Simulation summary

According to rev-vdW-DF2 on r2SCAN+rVV10 geometries, the reaction B-O + HF → B-F + H-O of one molecule with one B-O bond in borosilicate glass with four B to 15 Si (modelled as Si30B8O72) (at one 1.37 Å bond picked for a low transition state, with the attacked B bonded to 3 O, and the leaving O to 1 B and 1 Si at an angle of 125° to the bond) (remark: not checked against measurements; the glass is a bond-switching model) has a ΔE(free molecule + empty glass → pre-reaction complex) of -0.42 eV.
According to rev-vdW-DF2, Rh(cyclo[CH₂CHCHCHCHCH]) adsorbed at the (211) face of Rh has a sum of net atomic Bader charges over the adsorbate of -0.03 e, a work-function difference between the surface with and without the adsorbate, one adsorbate per 1.07 nm² of -0.94 eV and a highest harmonic vibrational frequency of the adsorbate of 3068 cm⁻¹.
At the LDA level, polar orthorhombic HfO₂ (space group 29) with cation-site Be at 6.25% and compensating O vacancies on 3.12% of the O sublattice (zero pressure, one Hf₃₀Be₂O₆₂ SQS) shows a mean static dielectric constant at fixed strain of 21.1, a static dielectric constant along the long a axis at fixed strain of 18.5, a strain-clamped static dielectric constant εbb of 22.6 and a clamped static relative permittivity along the polar axis c of 22.3.
At the r2SCAN+rVV10 level, an isolated Mo adatom on W(110) with 0.25 ML of Mo substituted into the surface layer (remark: this method missed its lab check on metal adatoms; the added element's arrangement is assumed) shows an Ead, free-atom reference (negative for exothermic adsorption) of -5.217 eV.
At the transition-state theory on HSE06-D3(BJ)//r2SCAN+rVV10 level, the reaction [C2H3O2]* + Mo(cht)(CO)3 → [C2H3O2]Mo(cht)(CO)2* + CO (Mo(cht)(CO)3 = tricarbonyl(cycloheptatriene)molybdenum) at a full inhibitor layer of acetic acid (bound by AcOH + OH* → C2H3O2* + H2O; 3.4 per nm²), less one molecule per cell, on amorphous SiO2 with 4.1 OH per nm² (1.45 nm² cell, gas at 10 Pa) (remark: not checked against measurements; an unconfirmed saddle; one patch of a glass that a learned potential made; the slab has a lower form; with estimated vibrations) shows a log10(r_net / s⁻¹) per site at 150 °C, competing reactions neglected of -12.7, a log10(r_net / s⁻¹) per site at 250 °C, competing reactions neglected of -10.5 and a log10(r_net / s⁻¹) per site at 350 °C, competing reactions neglected of -8.9.
At the B3LYP-D4/C-PCM with 12 explicit outer waters level, the aqueous species MoOF₃(OH)(H₂O)⁻ (S = 1/2 state in an octahedral environment) shows a d_avg(Mo–F) of 1.977 Å, a mean bond length ⟨Mo–O_oxo⟩ of 1.678 Å, an average Mo–O(hydroxide) bond length of 1.953 Å, a mean Mo–O(aqua) distance of 2.388 Å, a hydrogen-bond number NHB (donor: solute, acceptor: outer waters) of 2 and a number of hydrogen bonds accepted from outer-sphere water molecules of 5.
At the HSE06 level, an iron-on-gallium substitution (FeGa) in Al₇GaN₈ [Cm] (ordered alloy) (remark: this method missed its lab check on levels) shows a zero-phonon energy for hole capture at a centre of charge -1 of 3.29 eV, a lattice relaxation energy for hole capture by the -1 charge state of 0.67 eV, an avg. phonon energy (h⁺ capture at q = -1) of 87 meV, a lower-bound Huang-Rhys factor for capture of a hole by the defect with charge -1 of 7.7, a classical energy barrier for hole capture by multiphonon emission at charge -1 of 2.55 eV and a PL band maximum ħω_max for radiative capture of a VBM hole in charge state -1 of 2.62 eV.
According to harmonic transition-state theory on r2SCAN+rVV10//rev-vdW-DF2, Ti(NH₃)Br₄(a) → TiBr₄(a) + NH₃(a), TiN(100), N/Ti termination (remark: the same calculation in rev-vdW-DF2 missed its lab check on barriers; only an estimate, as no saddle converged) has a base-10 logarithm of the forward reaction rate constant in s⁻¹ at 200 °C of 4.7, a base-10 logarithm of the forward reaction rate constant in s⁻¹ at 300 °C of 6.4 and a base-10 logarithm of the forward reaction rate constant in s⁻¹ at 400 °C of 7.7.
At the harmonic transition-state theory on optB88-vdW//rev-vdW-DF2 level, CH₃CHCH₂* → CH₃CHCH* + H* on Ni(111) (remark: the same calculation in rev-vdW-DF2 missed its lab check on barriers) shows a base-10 logarithm of the forward reaction rate constant in s⁻¹ at 200 °C of 7.9, a base-10 logarithm of the forward reaction rate constant in s⁻¹ at 300 °C of 8.8, a base-10 logarithm of the forward reaction rate constant in s⁻¹ at 400 °C of 9.5, a log10(k_rev/s⁻¹) at 300 °C, per site at unit coverages of 8.1 and a log10 of the reaction probability per gas-surface collision at 300 °C of -0.1.
According to RPBE//rev-vdW-DF2, the reaction Al(C2H5)3* → Al(C2H5)2* + C2H5* on Al-terminated θ-CuAl2(001) precovered with 15.7 Al per nm² (1.46 nm² surface supercell) (remark: the surface itself rearranges; no saddle, as the path falls straight to the products; the top lies below the separated reactants or products) has an activation energy along the proposed path, from the adsorbed reactant of -0.09 eV and a peak energy of the proposed reaction pathway with respect to the gaseous reactant of -0.02 eV.
At the optB86b-vdW level, 7L WSe₂ (AbA BcB CaC AbA BcB CaC AbA) (stacking order: bottom → top, anions: uppercase) (remark: not checked against measurements) shows a difference in mean electrostatic potential at the atomic sites (layer 2 minus layer 1, counted from the bottom) of -41.0 mV, a difference in mean electrostatic potential at the atomic sites (layer 3 minus layer 2, counted from the bottom) of -50.8 mV, a difference in mean electrostatic potential at the atomic sites (layer 4 minus layer 3, counted from the bottom) of -50.8 mV, a difference in mean electrostatic potential at the atomic sites (layer 5 minus layer 4, counted from the bottom) of -50.8 mV, a difference in mean electrostatic potential at the atomic sites (layer 6 minus layer 5, counted from the bottom) of -50.9 mV and a difference in mean electrostatic potential at the atomic sites (layer 7 minus layer 6, counted from the bottom) of -58.6 mV.
According to transition-state theory on r2SCAN+rVV10, bis(cyclopentadienyl)ruthenium adsorbed on a full inhibitor layer of bis(dimethylamino)dimethylsilane (bound by SiMe2(NMe2)2 → SiC6H17N2* + ½ H2; 1.9 per nm²), less one molecule per cell, on clean ruthenium (0001) surface (surface cell area 1.57 nm², p = 10 Pa) (remark: not checked against measurements; it binds more strongly between the inhibitors; rates may be too high at low temperature; with estimated vibrations) has a log10(θ) at adsorption-desorption equilibrium for the intact molecule, 250 °C, reactions ignored of -3.1.
According to r2SCAN+rVV10, the etch step HBr(g) → Br (on 2 Zr) + H (on 1 O) (HBr splitting its H-Br bond, starting over Zr and O) on bare monoclinic ZrO2(001) (1.07 nm² cell) (remark: not checked against measurements; no saddle was found; the surface is metastable, as it has a lower form) has an E_act (measured from the beginning of the reaction pathway) of 0.00 eV.
According to r2SCAN + transition-state theory, hydrogen interstitial defect in a-In-Ga-O, In/Ga = 1/5 (180-atom model no. 8) (remark: a learned potential made the glass; the activation energy is too high, to judge by measurements) has an activation energy of the defect diffusion coefficient, charge +1, 100–400 °C of 1.31 eV and a log10 of the pre-exponential factor of the diffusion coefficient in cm²/s, q = +1, from 100 to 400 °C of -1.0.
At the PBEsol on HSE06 geometries level, a boron-on-silicon substitution complexed with a silicon vacancy defect (BSi–VSi) in zinc-blende SiGe (an ordered alloy, charge 0, spin 1/2, about Cs symmetry, nucleus: B with 4 Ge at 2.07 to 2.18 Å, part of the defect, 6.01 Å from the atom with the most spin) shows an isotropic ¹¹B hyperfine coupling constant of 0.69 MHz, a b(¹¹B) (A∥ = a + 2b) of 0.63 MHz, a ¹¹B quadrupolar coupling constant CQ of 0.48 MHz and a ∫(ρ↑ − ρ↓) dV over the atom's Voronoi cell of 0.007 electrons.
According to ωB97X-D3(BJ), gaseous SiHBrI2 (name: bromodiiodosilane) has an angle subtended at Si by two I atoms of 110 °.
According to CCSD(T)//ωB97X-D3(BJ), gas-phase CH₃⁺ formation via e⁻ + C₃H₆ → C₂H₃ + CH₃⁺ + 2e⁻ (parent molecule: propene) has a thermodynamic threshold (T = 0 K) of 14.08 eV.
At the rev-vdW-DF2 on r2SCAN+rVV10 geometries level, one Ne atom in amorphous AlN (remark: not checked against measurements; a learned potential made the glass; in some cells counted from a lower form of the glass) shows an E_sol (most stable site, vs. free gas, < 0 if bound, median of 5 cells) of 1.21 eV.
At the PBE0-D3(BJ)/SMD//B3LYP-D4 level, H₃PO₄-mediated Si–O bond scission in the SiO₂ model cluster Si(OH)₂F-OSi(OH)₃ in water (microsolvated by 3 extra waters, 1 mol/L etchant, associative route) (remark: this method missed its lab check; the change with temperature is unreliable) shows a common logarithm of the transition-state theory (TST) rate per bond per second in 1 molar etchant at 80 °C of 3.1 and a common logarithm of the transition-state theory (TST) rate per bond per second in 1 molar etchant at 160 °C of 2.6.
At the transition-state theory on r2SCAN+rVV10 level, bis(cyclopentadienyl)dihydridomolybdenum adsorbed on a full inhibitor layer of butanethiol (bound by BuSH → C4H9S* + ½ H2; 5.9 per nm²) on clean molybdenum (110) surface (surface cell area 1.54 nm², p = 10 Pa) (remark: not checked against measurements; with estimated vibrations) shows a log10(θ) at adsorption-desorption equilibrium for the intact molecule, 250 °C, reactions ignored of -10.0.
According to ωB97M-V//ωB97X-D3(BJ), the gas-phase dissociation Mo(NtBu)2(OH)2⁻ → Mo(NtBu)(OH)2 + NtBu⁻ (remark: not checked against measurements; far from the other functionals; a ground state's spin is unsure) has a 0 K dissociation energy of 4.95 eV.
According to transition-state theory on rev-vdW-DF2//r2SCAN+rVV10 (no better than guessing on published processes), the initial uptake of bis(cyclopentadienyl)dimethylhafnium after the inhibitor butanal (100 Pa; a full layer wherever it stays) on bare W(110) versus amorphous Si3N4 with 4.3 NH2 and 4.3 NH per nm² (precursor at 10 Pa) (remark: this method missed its lab check on sticking probabilities; first steps on ideal surfaces, not a film's selectivity; one patch of a glass that a learned potential made; the slab has a lower form; this approach missed its lab check on selectivity; uptake on W(110) is rough) has a log10 of the uptake rate ratio of W(110) to Si₃N₄ at 150 °C of 3.7, a log10 of the uptake rate ratio of W(110) to Si₃N₄ at 250 °C of 3.2 and a log10 of the uptake rate ratio of W(110) to Si₃N₄ at 350 °C of 2.0.
According to LDA, Gd-doped wurtzite Al₀.₈₃Sc₀.₁₇N with Gd on 12.5% of cation sites (zero pressure, one Al₃₄Sc₈Gd₆N₄₈ SQS) (remark: the same calculation in r2SCAN+rVV10 missed its lab check) has a piezoelectric coupling coefficient kt^2 of 17.9 %.
At the r2SCAN level, an O atom (bonded to 2 In and 1 Ga; 3.91 Å from the defect) at interstitial H (charge +1; as a hydroxyl; nearest metals Ga at 2.3 Å, Ga at 2.5 Å, Zn at 2.7 Å, Ga at 3.3 Å and In at 3.3 Å) in amorphous oxide with a metal composition of In:Ga:Zn = 2:1:2 (remark: such values missed their lab check; a learned potential made the glass; includes a lasting rearrangement of the glass) shows a ¹⁷O quadrupole coupling C_Q (eQV_zz/h) of 4.22 MHz and an electric field gradient asymmetry parameter of 0.80.